Calculations on the (10-10) surface of Mg2Cu3P (P63/mmc) (8.6 Å film) with DFT (PBEsol) yield a surface energy of 1.21 J/m2.